Calculated properties

PBE run on SrCO3 (110) (space group Pnma), t_film = 11.2 Å finished: ionization energy = 5.57 eV
PBE run on TiHfO4 (010) (space group P21/m), t_film = 7.3 Å finished: ionization energy = 7.37 eV
PBE+D3(BJ) run on ZrSSe (space group R3m), 2D slab, 1 layer thick (remark: doubtful) finished: ionization energy = 6.56 eV
LDA run on BN (space group P-6m2), 2D slab, 1 layer thick finished: ionization energy = 6.12 eV
HSE06@PBE run on Y2OTe2 (11-20) (space group P-6m2), t_film = 8.0 Å finished: ionization energy = 4.69 eV
PBE run on brookite TiO2 (010) (space group Pbca), t_film = 13.9 Å finished: ionization energy = 7.74 eV; vs observed: TiO2 (anatase, I41/amd): ionisation energy = 7.3 eV (valence band maximum relative to vacuum)
LDA run on wurtzite InN (10-10), t_film = 15.3 Å finished: ionization energy = 5.34 eV
PBE run on TiHfSr2O6 (100) (space group I4/m), t_film = 11.2 Å finished: ionization energy = 5.99 eV
HSE06@PBE run on Ga4InAlAs6 (010) (space group Cm), t_film = 6.1 Å finished: ionization energy = 5.49 eV
PBE run on TiZrO4 (100) (space group Pmma), t_film = 7.8 Å finished: ionization energy = 6.63 eV
PBE0@PBE run on Sr2HfO4 (space group Pbam), (010) surface, 15.5 Å film finished: ionization energy = 5.91 eV
r2SCAN run on ZnHgMgTe3 (11-20) (space group P3m1), t_film = 6.7 Å finished: ionization energy = 5.46 eV
RPBE run on Ge3N4, slab model of the (0001) surface, thickness t ≈ 8 Å finished: ionization energy = 5.65 eV
PBEsol run on Al2CO (11-20) (space group R3m), t_film = 8.1 Å finished: ionization energy = 4.90 eV
revPBE+D3(BJ) run on SnSiS2Se2 (space group Pm), 2D slab, 1 layer thick (remark: doubtful) finished: ionization energy = 5.54 eV
PBEsol run on AlGaInAs3 (10-10) (space group P63mc), t_film = 10.6 Å finished: ionization energy = 4.87 eV
PBE run on Zn4MgSSe4 (11-20) (space group R3m), t_film = 6.1 Å finished: ionization energy = 5.81 eV
r2SCAN run on Cd2SeTe (100) (space group Pmn21), t_film = 8.9 Å finished: ionization energy = 5.86 eV
PBEsol+D3(BJ) run on Bi2Sb4Se3Te6 (space group C2/m), 2D slab, 1 layer thick finished: ionization energy = 4.98 eV
rVV10 run on PtSn2S3Se3 (space group Cm), 2D slab, 1 layer thick (remark: doubtful) finished: ionization energy = 5.90 eV
HSE06@PBE run on anatase-type ZrO2 (001) (space group I41/amd), t_film = 5.4 Å finished: ionization energy = 7.13 eV
PBE run on VCsBr3 (11-20) (space group P63/mmc), t_film = 11.2 Å (remark: not the ground state) finished: ionization energy = 2.93 eV
PBEsol run on Sr2BaO3 (10-10) (space group P-3m1), t_film = 9.6 Å finished: ionization energy = 2.66 eV
PBE+D3(BJ) run on WSTe (space group R3m), 2D slab, 2-layer (remark: doubtful) finished: ionization energy = 3.08 eV